Relaxed structures from a DFT study of interstitial O at the C core of the basal 30° Shockley partial in SiC (P63mc)

They can include metastable forms and reference structures, such as a clean host or a free molecule. Learned potentials proposed many of the starting structures, and made any amorphous part.

The defect in the dipole's cell (C448OSi448), relaxed in r2SCAN:
897
Lattice="19.1785 -20.1684 -0.681 18.2296 20.1684 0.7312 0 0 12.3107" pbc="T T T"
Si 11.849 0.279 0.03
C 19.059 -2.835 0.149
Si 20.824 -2.2 0.126
C 15.398 -0.33 0.069
C 17.265 -17.956 0.196
Si 20.825 -17.329 0.204
C 20.9 -5.354 0.237
Si 19.109 -4.73 0.222
C 24.436 -2.801 0.181
Si 15.495 -2.22 0.179
Si 26.211 -2.138 0.194
C 15.55 -15.434 0.286
C 20.881 -15.439 0.254
Si 19.108 -14.807 0.263
C 19.139 -12.912 0.291
C 24.499 -12.925 0.318
Si 15.584 -12.287 0.324
Si 20.923 -12.288 0.293
C 15.592 -10.403 0.322
C 20.932 -10.397 0.302
Si 17.369 -9.771 0.3
Si 22.714 -9.763 0.324
C 17.362 -7.878 0.28
C 22.708 -7.862 0.316
Si 15.582 -7.259 0.293
Si 20.92 -7.245 0.281
C 15.563 -5.373 0.263
Si 13.781 -4.752 0.3
Si 24.476 -4.697 0.276
C 13.742 -2.855 0.259
C 13.805 -12.903 0.363
C 10.258 -10.389 0.425
C 26.288 -10.404 0.386
Si 12.037 -9.772 0.372
C 12.033 -7.889 0.351
Si 10.254 -7.278 0.412
Si 26.286 -7.213 0.392
C 10.252 -5.403 0.416
C 26.282 -5.301 0.358
Si 10.256 -2.33 0.384
Si 28.071 -9.77 0.452
C 28.067 -7.857 0.478
Si 8.477 -4.783 0.497
Si 29.895 -4.7 0.544
C 8.485 -2.903 0.547
C 31.672 -5.352 0.598
C 29.939 -2.803 0.604
C 3.208 -2.846 0.677
Si 4.984 -2.222 0.667
Si 31.752 -2.192 0.692
Si 8.619 0.262 0.686
C 5.028 -0.327 0.793
C 31.878 -0.298 0.839
Si 3.295 0.315 0.802
Si 35.415 0.321 0.843
Si 30.142 0.344 0.911
C 3.412 2.206 0.886
C 8.831 2.128 1.013
C 30.202 2.242 1.025
Si 7.034 2.796 0.955
Si 33.736 2.846 0.964
C 7.083 4.69 1.005
Si 5.297 5.342 0.972
Si 7.11 7.86 1.045
Si 28.481 2.972 1.141
Si 10.697 5.296 1.128
Si 32.016 5.376 1.069
C 10.69 7.211 1.127
C 28.491 4.828 1.162
Si 26.711 5.421 1.239
C 26.709 7.298 1.23
Si 12.473 7.853 1.207
Si 28.488 7.906 1.171
C 12.465 9.753 1.217
Si 24.927 10.4 1.227
C 24.927 12.28 1.224
Si 12.472 12.922 1.249
C 25.002 2.252 1.313
Si 12.524 2.787 1.349
C 12.498 4.684 1.257
C 23.185 4.753 1.319
Si 16.082 5.351 1.323
Si 21.408 5.373 1.339
C 16.055 7.246 1.282
C 21.386 7.265 1.307
Si 17.83 7.877 1.302
Si 23.155 7.897 1.283
C 17.819 9.765 1.292
C 23.15 9.776 1.266
Si 14.249 10.389 1.262
Si 19.597 10.399 1.293
C 14.253 12.29 1.283
C 19.602 12.292 1.302
Si 17.826 12.914 1.311
Si 23.157 12.908 1.272
C 17.85 14.804 1.343
C 23.169 14.79 1.307
Si 16.079 15.437 1.342
Si 21.405 15.43 1.343
Si 25.078 0.352 1.434
C 14.343 2.19 1.412
C 19.713 2.216 1.421
Si 17.925 2.838 1.419
Si 23.228 2.865 1.367
C 17.87 4.726 1.353
C 16.128 17.333 1.405
Si 17.916 17.963 1.424
C 23.349 -0.298 1.521
Si 19.815 0.32 1.525
C 17.994 19.859 1.505
C 18.067 -0.322 1.56
Si 14.455 0.297 1.584
C 19.923 -17.958 1.729
Si 18.16 -17.327 1.744
C 16.4 -2.847 1.718
C 21.736 -2.824 1.688
Si 18.156 -2.212 1.674
Si 23.506 -2.182 1.684
C 12.665 -0.352 1.666
C 18.211 -15.438 1.796
Si 16.443 -14.804 1.825
Si 21.787 -14.813 1.802
C 21.817 -12.915 1.831
Si 18.25 -12.289 1.835
C 18.26 -10.401 1.838
Si 20.039 -9.768 1.838
C 14.696 -7.881 1.841
C 20.032 -7.872 1.822
Si 18.249 -7.253 1.812
C 18.229 -5.365 1.773
C 23.585 -5.336 1.817
Si 16.444 -4.74 1.783
Si 21.786 -4.719 1.77
C 27.208 -2.723 1.814
Si 12.832 -2.237 1.797
C 16.47 -12.912 1.854
Si 12.923 -12.274 1.912
Si 23.605 -12.293 1.854
C 12.928 -10.397 1.903
C 23.61 -10.397 1.87
Si 14.703 -9.771 1.864
Si 25.394 -9.761 1.916
C 25.389 -7.849 1.92
Si 12.915 -7.267 1.877
Si 23.599 -7.231 1.86
C 12.899 -5.381 1.859
Si 11.118 -4.765 1.948
Si 27.192 -4.656 1.903
Si 9.365 -9.772 1.972
C 9.363 -7.896 1.957
Si 7.589 -7.275 2.022
Si 28.966 -7.225 2.035
C 7.596 -5.399 2.047
C 11.078 -2.851 1.974
C 28.976 -5.32 2.052
Si 5.835 -4.75 2.111
Si 7.656 -2.259 2.135
Si 29.052 -2.16 2.144
Si 32.58 -4.723 2.162
C 5.869 -2.856 2.176
C 32.629 -2.826 2.23
Si 2.338 -2.209 2.228
Si 34.428 -2.201 2.271
C 7.793 -0.365 2.257
C 2.4 -0.314 2.316
Si 0.653 0.32 2.329
Si 6 0.288 2.311
Si 27.637 0.55 2.346
C 34.516 -0.306 2.371
Si 32.759 0.329 2.405
Si 4.333 2.822 2.442
C 29.274 -0.294 2.455
C 6.114 2.177 2.462
C 32.843 2.22 2.498
C 4.389 4.715 2.495
Si 9.776 2.73 2.633
Si 31.091 2.862 2.567
C 9.791 4.647 2.634
C 31.124 4.751 2.614
Si 7.998 5.31 2.568
C 8.008 7.221 2.589
C 27.622 2.369 2.704
Si 29.37 5.42 2.693
C 29.377 7.296 2.702
Si 9.793 7.848 2.656
C 9.788 9.754 2.681
Si 11.57 10.392 2.746
Si 25.854 2.918 2.822
C 25.829 4.791 2.796
Si 13.399 5.33 2.796
Si 24.057 5.398 2.842
C 13.377 7.231 2.76
C 18.723 7.256 2.847
C 24.044 7.282 2.819
Si 15.156 7.867 2.809
Si 20.496 7.885 2.844
Si 25.819 7.904 2.775
C 15.144 9.759 2.806
C 20.486 9.77 2.83
C 25.816 9.778 2.757
Si 16.926 10.394 2.829
Si 22.262 10.402 2.81
C 11.57 12.299 2.773
C 16.931 12.29 2.844
C 22.266 12.29 2.813
Si 15.152 12.915 2.832
Si 20.494 12.914 2.842
C 11.607 2.135 2.889
C 22.363 2.23 2.925
Si 15.246 2.824 2.939
Si 20.585 2.848 2.945
C 15.195 4.714 2.861
C 20.532 4.736 2.889
Si 18.751 5.362 2.884
C 15.176 14.807 2.865
C 20.513 14.8 2.876
Si 18.745 15.435 2.893
C 26.058 -0.248 2.988
Si 22.454 0.335 3.039
C 17.046 2.206 2.966
C 18.788 17.329 2.953
C 15.415 -0.336 3.108
C 20.71 -0.313 3.081
Si 17.161 0.31 3.073
C 19.058 -2.836 3.227
Si 15.5 -2.225 3.244
Si 20.822 -2.2 3.204
C 17.265 -17.956 3.274
Si 20.83 -17.332 3.28
C 20.884 -15.442 3.332
Si 19.11 -14.809 3.34
C 15.568 -5.378 3.337
C 20.9 -5.355 3.316
Si 19.109 -4.731 3.3
C 13.753 -2.869 3.318
C 24.452 -2.789 3.257
Si 26.239 -2.119 3.278
Si 11.793 0.251 3.274
C 15.55 -15.434 3.363
C 13.806 -12.903 3.44
C 19.139 -12.913 3.369
C 24.499 -12.924 3.395
Si 15.584 -12.288 3.4
Si 20.924 -12.29 3.371
C 15.593 -10.404 3.397
C 20.932 -10.399 3.38
Si 12.037 -9.774 3.448
Si 17.37 -9.772 3.377
Si 22.714 -9.764 3.402
C 12.034 -7.894 3.428
C 17.364 -7.88 3.356
C 22.707 -7.864 3.394
Si 15.585 -7.263 3.37
Si 20.92 -7.245 3.359
C 26.284 -5.301 3.434
Si 13.788 -4.761 3.375
Si 24.482 -4.691 3.353
C 10.257 -10.389 3.502
C 26.288 -10.405 3.464
Si 28.071 -9.77 3.53
Si 10.252 -7.289 3.484
Si 26.286 -7.213 3.469
C 10.247 -5.421 3.492
C 28.068 -7.858 3.555
Si 8.476 -4.792 3.588
Si 29.893 -4.701 3.627
Si 10.231 -2.322 3.61
C 31.671 -5.352 3.677
C 8.474 -2.918 3.658
C 3.214 -2.844 3.748
C 29.935 -2.805 3.694
Si 4.994 -2.222 3.735
Si 31.746 -2.188 3.777
C 5.071 -0.327 3.823
C 31.858 -0.294 3.935
Si 3.318 0.312 3.854
Si 8.589 0.26 3.883
Si 35.415 0.321 3.922
Si 30.101 0.352 4.006
C 3.421 2.202 3.961
Si 7.032 2.801 4.038
Si 33.736 2.847 4.041
Si 5.297 5.342 4.05
C 8.811 2.138 4.103
C 30.204 2.24 4.11
C 7.08 4.694 4.084
Si 32.017 5.375 4.146
Si 7.111 7.859 4.123
C 10.222 -0.508 4.168
Si 28.475 2.928 4.228
C 28.486 4.803 4.243
Si 10.702 5.296 4.202
C 10.692 7.21 4.204
Si 28.487 7.907 4.248
C 12.507 4.689 4.326
Si 26.713 5.416 4.317
C 26.71 7.295 4.307
Si 12.474 7.853 4.283
C 12.465 9.753 4.294
C 23.15 9.776 4.343
Si 14.249 10.389 4.339
Si 24.927 10.4 4.304
C 24.928 12.282 4.299
Si 12.472 12.922 4.327
Si 23.157 12.909 4.347
C 25.002 2.261 4.387
Si 12.545 2.796 4.414
Si 23.229 2.866 4.442
C 17.87 4.726 4.43
C 23.185 4.754 4.396
Si 16.082 5.351 4.399
Si 21.408 5.374 4.416
C 16.055 7.246 4.358
C 21.385 7.265 4.385
Si 17.83 7.877 4.38
Si 23.155 7.897 4.36
C 17.818 9.765 4.37
Si 19.597 10.399 4.37
C 14.253 12.29 4.361
C 19.602 12.291 4.38
Si 17.826 12.914 4.388
C 17.85 14.804 4.422
C 23.171 14.792 4.379
Si 16.079 15.437 4.42
Si 21.407 15.431 4.418
Si 25.117 0.37 4.495
C 14.367 2.191 4.483
C 19.714 2.215 4.498
Si 17.927 2.837 4.494
C 16.128 17.332 4.482
Si 17.916 17.963 4.502
C 18.065 -0.322 4.633
C 23.369 -0.289 4.582
Si 14.554 0.296 4.636
Si 19.813 0.32 4.601
C 17.993 19.859 4.585
C 12.862 -0.371 4.713
C 19.928 -17.96 4.805
Si 18.163 -17.329 4.821
Si 21.788 -4.717 4.847
C 16.397 -2.847 4.793
C 21.739 -2.821 4.763
Si 18.155 -2.211 4.75
Si 23.51 -2.175 4.757
C 18.213 -15.439 4.874
Si 16.444 -14.805 4.903
Si 21.787 -14.812 4.881
C 16.469 -12.912 4.932
C 21.816 -12.914 4.909
Si 18.25 -12.29 4.912
Si 23.606 -12.295 4.932
C 18.26 -10.402 4.916
C 23.61 -10.398 4.949
Si 14.708 -9.778 4.941
Si 20.039 -9.769 4.915
C 14.708 -7.895 4.919
C 20.032 -7.873 4.9
Si 18.249 -7.254 4.89
Si 23.6 -7.232 4.936
C 12.931 -5.422 4.935
C 18.228 -5.366 4.851
C 23.586 -5.336 4.891
Si 16.444 -4.741 4.86
C 27.199 -2.733 4.896
Si 12.881 -2.268 4.866
Si 12.924 -12.274 4.989
C 12.929 -10.397 4.981
Si 25.394 -9.762 4.993
C 9.363 -7.895 5.037
C 25.39 -7.849 4.998
Si 12.931 -7.288 4.955
Si 11.156 -4.842 5.016
Si 27.19 -4.659 4.981
C 11.174 -3.012 5.024
Si 9.365 -9.772 5.051
Si 7.587 -7.279 5.101
Si 28.965 -7.227 5.113
C 7.588 -5.406 5.128
C 28.974 -5.324 5.13
Si 5.827 -4.757 5.189
Si 32.582 -4.725 5.239
Si 7.603 -2.254 5.216
Si 29.023 -2.149 5.223
C 5.841 -2.87 5.255
C 32.634 -2.829 5.306
Si 2.347 -2.21 5.303
Si 34.43 -2.202 5.347
C 7.619 -0.36 5.34
C 2.427 -0.314 5.385
C 34.522 -0.307 5.446
Si 0.666 0.317 5.403
Si 5.928 0.299 5.395
C 29.162 -0.263 5.516
Si 32.77 0.331 5.474
C 6.099 2.186 5.541
Si 4.33 2.83 5.521
C 32.846 2.221 5.575
Si 31.095 2.864 5.641
C 4.386 4.719 5.573
Si 8.004 5.306 5.644
Si 9.804 2.733 5.697
C 9.8 4.647 5.71
C 31.126 4.752 5.691
C 8.009 7.218 5.667
Si 9.794 7.846 5.734
C 27.593 2.373 5.777
Si 29.371 5.422 5.762
C 13.377 7.231 5.837
C 29.377 7.297 5.776
C 9.788 9.752 5.759
C 25.816 9.777 5.834
Si 11.57 10.391 5.824
C 10.265 -0.519 5.928
C 11.653 2.155 5.947
Si 25.84 2.929 5.897
C 15.198 4.716 5.939
C 25.823 4.798 5.875
Si 13.401 5.33 5.873
Si 24.053 5.401 5.92
C 18.723 7.255 5.925
C 24.043 7.284 5.897
Si 15.157 7.866 5.886
Si 20.496 7.885 5.922
Si 25.818 7.904 5.852
C 15.144 9.759 5.884
C 20.486 9.77 5.907
Si 16.926 10.394 5.907
Si 22.263 10.402 5.887
C 11.569 12.298 5.851
C 16.931 12.29 5.922
C 22.267 12.291 5.89
Si 15.152 12.914 5.91
Si 20.494 12.915 5.919
C 15.177 14.805 5.943
C 25.951 -0.286 6.044
C 17.053 2.207 6.044
C 22.366 2.23 6.003
Si 15.255 2.828 6.013
Si 20.586 2.847 6.023
C 20.532 4.736 5.966
Si 18.751 5.361 5.962
C 20.514 14.802 5.952
Si 18.747 15.436 5.97
C 18.792 17.33 6.03
Si 22.465 0.335 6.108
Si 27.591 0.554 6.14
C 15.45 -0.334 6.194
C 20.716 -0.312 6.157
Si 11.904 0.266 6.166
Si 17.182 0.312 6.159
C 19.059 -2.834 6.304
C 24.435 -2.801 6.337
Si 15.509 -2.224 6.328
Si 20.824 -2.2 6.281
Si 26.21 -2.138 6.35
C 17.265 -17.957 6.351
Si 20.829 -17.333 6.358
C 15.55 -15.434 6.442
C 20.884 -15.442 6.409
Si 19.11 -14.809 6.418
C 19.14 -12.913 6.447
Si 20.924 -12.29 6.448
C 17.365 -7.88 6.436
Si 15.586 -7.263 6.448
Si 20.92 -7.245 6.436
C 15.57 -5.378 6.417
C 20.901 -5.354 6.393
Si 19.11 -4.73 6.377
Si 24.475 -4.697 6.431
C 13.76 -2.871 6.409
C 13.805 -12.903 6.518
C 24.502 -12.929 6.473
Si 15.584 -12.288 6.479
C 15.593 -10.404 6.478
C 20.932 -10.399 6.458
C 26.289 -10.407 6.542
Si 12.037 -9.775 6.528
Si 17.37 -9.773 6.455
Si 22.714 -9.763 6.479
C 12.034 -7.894 6.507
C 22.708 -7.862 6.472
Si 26.286 -7.213 6.548
C 26.282 -5.301 6.513
Si 13.79 -4.762 6.455
Si 10.263 -2.332 6.509
C 10.257 -10.391 6.581
Si 28.071 -9.771 6.608
C 28.067 -7.858 6.633
Si 10.252 -7.289 6.569
C 10.249 -5.421 6.572
Si 8.479 -4.789 6.655
Si 29.895 -4.7 6.699
C 8.487 -2.907 6.704
C 31.672 -5.352 6.754
C 3.211 -2.846 6.829
C 29.939 -2.803 6.759
Si 4.989 -2.224 6.817
Si 31.752 -2.192 6.847
Si 8.678 0.235 6.796
C 5.062 -0.33 6.924
Si 3.315 0.311 6.946
C 31.878 -0.298 6.995
Si 35.415 0.321 6.998
C 3.42 2.202 7.04
Si 30.141 0.344 7.066
Si 7.051 2.781 7.108
Si 33.736 2.846 7.119
Si 5.303 5.335 7.127
C 8.855 2.105 7.161
C 30.202 2.242 7.181
C 7.092 4.679 7.16
Si 32.016 5.375 7.225
Si 7.113 7.857 7.2
Si 28.481 2.972 7.296
C 28.491 4.828 7.317
Si 10.702 5.291 7.283
C 10.692 7.207 7.284
Si 28.488 7.905 7.326
C 12.509 4.691 7.407
Si 26.711 5.421 7.394
C 16.055 7.247 7.437
C 26.709 7.297 7.385
Si 12.474 7.852 7.361
Si 23.155 7.896 7.438
C 12.465 9.752 7.372
C 17.819 9.765 7.447
C 23.149 9.775 7.421
Si 14.249 10.389 7.417
Si 19.597 10.399 7.448
Si 24.926 10.397 7.381
C 14.253 12.289 7.439
C 24.926 12.276 7.376
Si 12.472 12.921 7.405
Si 23.157 12.907 7.426
C 25.002 2.252 7.468
Si 12.554 2.802 7.484
Si 23.228 2.865 7.523
C 17.871 4.727 7.509
C 23.185 4.753 7.474
Si 16.083 5.352 7.478
Si 21.407 5.373 7.494
C 21.385 7.264 7.463
Si 17.83 7.877 7.458
C 19.602 12.292 7.457
Si 17.827 12.914 7.466
C 17.85 14.804 7.499
C 23.169 14.789 7.459
Si 16.079 15.437 7.497
Si 21.406 15.43 7.497
Si 25.077 0.352 7.59
C 14.373 2.195 7.558
C 19.715 2.216 7.577
Si 17.929 2.838 7.573
C 16.128 17.333 7.56
Si 17.917 17.963 7.579
C 12.817 -0.351 7.736
C 18.073 -0.32 7.718
C 23.347 -0.298 7.677
Si 14.548 0.301 7.692
Si 19.819 0.321 7.683
C 17.995 19.859 7.659
C 21.735 -2.823 7.844
Si 18.159 -2.21 7.831
Si 23.505 -2.182 7.84
C 19.925 -17.959 7.882
Si 18.162 -17.328 7.899
C 18.23 -5.365 7.929
Si 16.446 -4.74 7.939
Si 21.785 -4.719 7.926
C 16.403 -2.845 7.874
Si 12.844 -2.248 7.938
C 18.212 -15.439 7.951
Si 16.444 -14.805 7.98
Si 21.789 -14.815 7.957
C 16.47 -12.912 8.009
C 21.818 -12.916 7.986
Si 18.25 -12.289 7.99
Si 23.606 -12.295 8.009
C 18.26 -10.402 7.994
C 23.61 -10.397 8.025
Si 14.703 -9.772 8.019
Si 20.039 -9.768 7.993
C 14.698 -7.883 7.997
C 20.032 -7.872 7.977
Si 12.917 -7.268 8.032
Si 18.25 -7.253 7.967
Si 23.599 -7.231 8.015
C 12.903 -5.385 8.012
C 23.584 -5.336 7.972
C 27.208 -2.723 7.97
Si 12.923 -12.274 8.068
C 12.928 -10.397 8.059
Si 9.365 -9.774 8.129
Si 25.394 -9.762 8.07
C 9.362 -7.9 8.115
C 25.389 -7.85 8.075
Si 11.121 -4.761 8.088
Si 27.192 -4.656 8.058
C 11.081 -2.863 8.103
Si 7.586 -7.282 8.174
Si 28.966 -7.226 8.19
C 7.59 -5.413 8.196
C 28.976 -5.32 8.207
Si 5.834 -4.754 8.265
Si 32.58 -4.723 8.317
C 5.86 -2.86 8.328
Si 7.648 -2.27 8.286
Si 29.052 -2.16 8.3
C 32.63 -2.826 8.385
Si 2.341 -2.21 8.38
Si 34.428 -2.202 8.426
C 7.801 -0.372 8.402
C 2.409 -0.314 8.461
C 34.516 -0.306 8.526
Si 0.659 0.318 8.48
Si 6.005 0.282 8.456
Si 27.637 0.55 8.502
C 29.274 -0.294 8.611
Si 32.759 0.329 8.56
C 6.119 2.172 8.615
Si 4.337 2.82 8.596
C 4.391 4.713 8.65
C 32.843 2.219 8.653
Si 31.091 2.862 8.722
Si 8.005 5.301 8.722
C 8.01 7.215 8.745
Si 9.791 2.7 8.779
C 9.8 4.628 8.789
C 31.124 4.75 8.769
Si 29.37 5.419 8.848
Si 9.794 7.846 8.811
C 9.788 9.752 8.837
C 27.621 2.369 8.859
C 13.378 7.232 8.916
C 29.377 7.296 8.857
Si 25.818 7.904 8.931
C 25.815 9.777 8.913
Si 11.57 10.391 8.902
C 11.57 12.298 8.928
C 11.658 2.147 9.03
Si 25.854 2.918 8.978
C 15.197 4.716 9.019
C 20.531 4.736 9.045
C 25.829 4.791 8.951
Si 13.402 5.333 8.953
Si 18.749 5.362 9.041
Si 24.056 5.397 8.997
C 18.723 7.255 9.003
C 24.044 7.282 8.974
Si 15.157 7.867 8.965
Si 20.495 7.884 9
C 15.145 9.759 8.962
C 20.486 9.77 8.985
Si 16.926 10.394 8.984
Si 22.262 10.402 8.965
C 16.931 12.29 8.999
C 22.266 12.289 8.968
Si 15.152 12.914 8.988
Si 20.494 12.914 8.997
C 15.176 14.806 9.02
C 20.513 14.8 9.03
Si 18.746 15.435 9.048
C 26.057 -0.248 9.143
C 17.051 2.207 9.123
C 22.362 2.23 9.082
Si 15.255 2.828 9.095
Si 20.583 2.848 9.103
C 18.789 17.329 9.107
C 20.707 -0.312 9.242
Si 17.169 0.312 9.237
Si 22.453 0.335 9.197
O 10.665 -0.528 9.332
C 15.423 -0.329 9.273
Si 12.063 0.319 9.256
C 17.265 -17.956 9.428
Si 20.828 -17.332 9.434
C 19.056 -2.834 9.386
C 24.451 -2.789 9.413
Si 15.502 -2.22 9.4
Si 20.821 -2.2 9.362
Si 26.238 -2.119 9.434
C 15.551 -15.434 9.519
C 20.883 -15.441 9.486
Si 19.11 -14.808 9.495
C 19.139 -12.913 9.524
Si 20.924 -12.289 9.525
C 20.932 -10.398 9.535
Si 17.369 -9.771 9.532
C 17.364 -7.879 9.512
C 22.707 -7.863 9.55
Si 15.584 -7.26 9.525
Si 20.92 -7.245 9.515
C 15.567 -5.374 9.493
C 20.899 -5.354 9.472
Si 13.786 -4.756 9.528
Si 19.108 -4.729 9.457
Si 24.481 -4.691 9.508
C 13.752 -2.862 9.474
C 13.806 -12.903 9.596
C 24.499 -12.924 9.55
Si 15.584 -12.287 9.556
C 15.593 -10.403 9.553
C 26.289 -10.406 9.619
Si 12.037 -9.773 9.604
Si 22.714 -9.764 9.557
C 12.034 -7.891 9.583
Si 10.253 -7.282 9.638
Si 26.286 -7.213 9.624
C 10.248 -5.413 9.641
C 26.284 -5.301 9.589
C 10.257 -10.389 9.659
Si 28.071 -9.77 9.685
C 28.068 -7.858 9.71
Si 8.468 -4.802 9.732
C 31.672 -5.352 9.832
Si 29.893 -4.701 9.782
C 8.443 -2.948 9.793
C 29.935 -2.805 9.849
Si 10.187 -2.284 9.761
C 3.211 -2.845 9.903
Si 4.989 -2.224 9.891
Si 31.747 -2.188 9.932
C 5.062 -0.327 9.974
Si 3.312 0.311 10.005
C 31.858 -0.294 10.091
Si 8.44 0.282 10.092
Si 35.417 0.321 10.076
C 3.419 2.203 10.114
Si 30.101 0.352 10.161
Si 7.023 2.808 10.192
Si 33.736 2.846 10.196
C 7.08 4.696 10.24
Si 5.295 5.344 10.205
C 8.811 2.133 10.256
C 30.204 2.24 10.265
Si 32.017 5.375 10.302
Si 7.111 7.858 10.277
Si 28.475 2.929 10.383
C 28.486 4.804 10.399
Si 10.7 5.293 10.358
C 10.691 7.208 10.359
Si 12.474 7.852 10.439
Si 28.487 7.908 10.404
C 12.465 9.752 10.45
C 25.002 2.261 10.542
C 12.507 4.695 10.485
Si 26.713 5.416 10.472
C 16.054 7.246 10.516
C 21.385 7.265 10.54
C 26.71 7.295 10.463
Si 17.83 7.876 10.536
Si 23.155 7.897 10.515
C 17.818 9.765 10.525
C 23.15 9.776 10.498
Si 14.249 10.389 10.495
Si 19.597 10.399 10.526
Si 24.926 10.4 10.459
C 14.253 12.29 10.516
C 19.602 12.292 10.535
C 24.928 12.28 10.455
Si 12.472 12.922 10.482
Si 17.827 12.914 10.544
Si 23.157 12.908 10.503
C 23.17 14.79 10.534
C 14.367 2.196 10.64
Si 12.549 2.81 10.58
Si 23.229 2.866 10.598
C 17.868 4.726 10.588
C 23.185 4.754 10.552
Si 16.08 5.35 10.558
Si 21.408 5.374 10.572
C 17.85 14.804 10.577
Si 16.079 15.437 10.575
Si 21.406 15.43 10.573
C 16.129 17.332 10.637
C 9.803 -0.682 10.722
C 23.369 -0.289 10.738
Si 25.117 0.37 10.65
C 19.711 2.215 10.657
Si 17.924 2.837 10.654
Si 17.917 17.963 10.657
C 17.996 19.859 10.738
C 18.053 -0.32 10.802
Si 14.544 0.301 10.808
Si 19.807 0.32 10.763
C 21.739 -2.821 10.919
Si 18.151 -2.21 10.91
Si 23.51 -2.175 10.912
C 12.825 -0.344 10.863
C 19.926 -17.959 10.96
Si 18.162 -17.329 10.976
C 18.212 -15.439 11.029
Si 21.783 -14.808 11.036
Si 18.247 -7.252 11.045
C 18.225 -5.364 11.007
C 23.585 -5.336 11.046
Si 16.44 -4.737 11.017
Si 21.787 -4.717 11.002
C 16.39 -2.841 10.954
Si 12.87 -2.253 11.014
Si 16.443 -14.804 11.058
C 16.469 -12.911 11.087
C 21.815 -12.912 11.064
Si 12.924 -12.273 11.144
Si 18.25 -12.289 11.068
Si 23.604 -12.293 11.087
C 12.929 -10.395 11.137
C 18.259 -10.401 11.071
C 23.61 -10.396 11.103
Si 14.707 -9.775 11.097
Si 20.038 -9.768 11.071
Si 25.394 -9.761 11.148
C 14.705 -7.89 11.074
C 20.031 -7.872 11.055
Si 12.928 -7.28 11.109
Si 23.599 -7.231 11.091
C 12.925 -5.41 11.089
Si 27.19 -4.659 11.136
C 27.199 -2.733 11.051
Si 9.366 -9.768 11.206
C 9.365 -7.889 11.193
C 25.39 -7.849 11.153
Si 11.151 -4.815 11.161
C 11.165 -2.975 11.176
Si 7.587 -7.278 11.257
Si 28.965 -7.227 11.268
C 7.586 -5.407 11.283
C 28.974 -5.323 11.285
Si 5.824 -4.758 11.345
Si 32.582 -4.724 11.394
C 5.829 -2.874 11.415
Si 7.588 -2.255 11.367
Si 29.023 -2.149 11.378
C 32.635 -2.829 11.461
Si 2.346 -2.21 11.46
Si 34.43 -2.202 11.502
C 2.424 -0.313 11.54
C 7.523 -0.354 11.566
C 34.523 -0.307 11.6
Si 0.664 0.318 11.558
Si 5.865 0.31 11.575
Si 32.771 0.331 11.629
C 29.162 -0.263 11.671
C 6.084 2.196 11.697
C 32.846 2.221 11.73
Si 4.319 2.839 11.677
C 4.381 4.726 11.728
Si 31.095 2.864 11.796
C 31.126 4.752 11.846
Si 7.999 5.311 11.801
C 8.007 7.221 11.823
C 27.593 2.373 11.932
Si 9.789 2.74 11.859
C 9.793 4.652 11.865
Si 29.371 5.422 11.917
C 29.377 7.298 11.931
Si 9.793 7.847 11.889
C 9.788 9.753 11.914
C 25.823 4.798 12.03
Si 13.396 5.329 12.036
C 13.376 7.23 11.995
Si 15.156 7.866 12.043
Si 25.819 7.905 12.008
C 15.144 9.758 12.04
C 25.817 9.78 11.99
Si 11.57 10.391 11.979
Si 22.263 10.403 12.043
C 11.569 12.298 12.006
C 22.267 12.291 12.046
C 11.632 2.163 12.102
Si 25.84 2.929 12.052
C 15.193 4.714 12.1
C 20.532 4.736 12.122
Si 18.751 5.362 12.118
Si 24.053 5.401 12.075
C 18.724 7.256 12.081
C 24.043 7.285 12.052
Si 20.496 7.885 12.077
C 20.487 9.77 12.063
Si 16.926 10.394 12.062
C 16.931 12.29 12.077
Si 15.152 12.914 12.065
Si 20.495 12.915 12.075
C 15.177 14.806 12.098
C 20.514 14.801 12.108
Si 18.747 15.436 12.126
C 10.199 -0.508 12.206
C 25.951 -0.286 12.199
C 17.042 2.207 12.205
C 22.366 2.23 12.158
Si 15.243 2.825 12.18
Si 20.585 2.848 12.18
C 18.791 17.33 12.186
C 20.716 -0.312 12.314
Si 17.153 0.311 12.329
Si 22.464 0.335 12.264
Si 27.592 0.554 12.296
